{"compound": "α-cristobalite SiO2(101) with 2.4 OSiMe3 and 2.4 OH per nm²", "system": "C atom (in C7H6O; bonded to H, O and C, and to C of the surface) of reacted benzaldehyde (turned into C8H9O (with CH3 from the slab, on Si)), coverage 0.61 per nm²", "method": "PBEsol ΔSCF on r²SCAN+rVV10 geometries", "remark": "not checked against measurements; one of several forms of this termination; other products may be lower", "core-level C 1s binding-energy shift (relative to C bonded to H, O and C in gaseous benzaldehyde) [eV]": -1.65}